Crystal & System & Functional & Remark & d_min(O–Ga) [angstrom] & d_max(O–Ga) [angstrom] & O–Si bond length to the adsorbate [angstrom] \\
\hline
hydroxyl-terminated beta-Ga2O3 (010) surface carrying 5.8 OH/nm² at terminal sites and 5.8 OH/nm² at bridging sites & surface O atom (bonded to 2 Ga, and to Si of the adsorbate; 0.6 Å below the adsorbate-free surface's top heavy atom) beside the adsorbed product of the step O-H* + Si2Cl6 → O-Si(SiCl3)Cl2* + HCl (SiCl3 = trichlorosilyl), 0.73 nm⁻² coverage & r²SCAN+rVV10 & the product may have lower forms & 1.82 & 2.10 & 1.65 \\